Calculated properties

Calculations on F$_{17}$K$_3$Pb$_5$Th (P1, No. 1) with DFT-r2SCAN yield a scattering efficiency S of the strongest band at Raman shifts above 50 cm⁻¹ of 7.6 10⁻⁹ per cm and steradian, a Raman efficiency summed over all non-longitudinal modes above 50 cm⁻¹ of 135.1 10⁻⁹ per cm and steradian, a strongest-peak-to-total Raman area ratio A$_{peak}$/A$_{total}$ of 6 % and a highest zone-centre vibrational wavenumber excluding the longitudinal-optical (LO) shift of 457 cm^-1.